According to r2SCAN, the hydrogen-boron pair (H(i)–B(N)) in h-boron nitride (#194) has a transition level above valence band (+1/0) of 0.43 eV and a transition level above valence band (0/-1) of 2.31 eV.